First-principles data

With EV93, we obtain for a (100) film of CaRuSn (approximately 9 Å thick, indexed in the ordered unit cell, with Sr on the outermost Ca sites) a DOS within ~0.2 eV of EF of 0.741 states/eV per atom.
Calculations on a neutral O vacancy (site 3 of 3) in Mg2CdSn3O6 (space group No. 8) (48-atom supercell) with MS0 yield a theoretical widest gap in the density of states around EF of 1.191 eV and a theoretical electronic gap between occupied and empty levels of 1.191 eV.
With DFT-PBEsol, we obtain for an Ag dopant on a Cu site in Cu3Ge (space group No. 194) (substitution level 1/18) a DOS within ~0.4 eV of EF of 0.272 states/eV per atom.
With PET-OMat-S (machine-learned potential), we obtain for Ba6Au3Sb2As (space group Immm) a polycrystalline shear wave velocity of 1.466 km s⁻¹ and an elastic-constant Debye temperature TD of 149.1 K.
Calculations on a Ga dopant on a Zn site (site 2 of 4) in ordered ZnS0.75Se0.25 (space group No. 26) (substitution level 1/16) with vdW-DF2 (remark: doubtful: the moment doesn't fit the electron count, so bands are partly filled on this k-mesh) yield a theoretical widest gap in the density of states around EF of 1.101 eV and a theoretical electronic gap between occupied and empty levels of 0.000 eV.
With DFT-PBEsol, we obtain for a (001) film of CaMgS2 (approximately 8 Å thick, indexed in the ordered unit cell, with Cu on the outermost Mg sites) an E_vac − EF of 4.77 eV.
With SevenNet-l3i5+D3(BJ) (machine-learned potential), we obtain for Rb2PdSe2 (space group Immm) an incompressibility of 30 GPa.
Calculations on Pb2CdSeTe2 (space group P3m1) with DFT-r2SCAN yield a directionally averaged hole effective mass (harmonic mean) of 0.535 m0.
Calculations on the (1 0 0) surface plane of WRu3 (space group No. 139) (9.5 Å thick) with DFT-PBEsol yield an E_vac − EF of 4.83 eV.
Calculations on LiIn2BiSe2 (space group No. 119) with optB88-vdW yield an atomic volume of 31.1 A^3/atom.
Calculations on a S dopant on a Br site (site 2 of 2) in Pb4AsSbBr2 (space group No. 10) (substitution level 1/8) with BEEF-vdW yield a theoretical electronic gap between occupied and empty levels of 0.000 eV.
With DFT-r2SCAN, we obtain for a Pb dopant on a Ba site (11-fold site) in Ba2PN3 (space group No. 2) (substitution level 1/12) an energy of substitution of 2.94 eV.
With SOGGA11, we obtain for Cu2CrSiSe4 (space group No. 42) a DOS within ~0.4 eV of EF of 0.349 states/eV per atom, a spin polarization near the Fermi level of 95.82 % and a maximum local spin moment of 3.641 Bohr magnetons.
With DFT-HSE06, we obtain for the (110) surface of TaMnFeSn (space group F-43m) (8.6 Å film) a theoretical bandgap energy of 0.00 eV.
With DFT-PBEsol, we obtain for BiNbO4 (space group No. 88) a directionally averaged hole effective mass (harmonic mean) of 1.259 m0.
With HISS, we obtain for SrSiV2O8 (space group P-3) (remark: doubtful) a CBM effective mass of 3.34 m0.
With DFT-HSE06, we obtain for the (1 1 0) surface plane of Sc2PdAu (space group No. 123) (7.0 Å thick) (remark: doubtful: it includes the strain energy of another functional's geometry) a surface formation energy of 1.21 J m⁻².
With DFT-PBEsol, we obtain for the (1 1 0) surface plane of YHfCu4 (space group No. 123) (9.4 Å thick) an E_vac − EF of 3.85 eV.
Calculations on a sheet of ordered GaSe0.25S0.75 (space group No. 12) (1L nanosheet) with r2SCAN+D3(BJ)-ATM yield a cleaving energy of 0.22 J m⁻².
Calculations on the (010) surface of In3AsS3 (space group Cm) (4.0 Å film) with DFT-HSE06 yield a theoretical Eg (direct) of 2.340 eV.
With DFT-HSE06, we obtain for VCrCl4I2 (space group C2/m) (remark: not the ground state; doubtful: it includes the strain energy of another functional's geometry) a formation energy of -1.29 eV per atom.
Calculations on the (0 1 0) surface plane of TlFeBr3 (space group No. 62) (7.6 Å thick) with DFT-HSE06 yield a net magnetic moment μ of 0.80 μB/atom.
Calculations on RhPt2B (space group Pmmn) with DFT-PBEsol yield a lowest optical-branch frequency at the BZ center (negative for an imaginary mode) of 43.81 cm-1.
With rev-vdW-DF2, we obtain for SrAg2Al2 (space group No. 139) (remark: doubtful: it includes the strain energy of another functional's geometry) a formation energy of -0.27 eV per atom.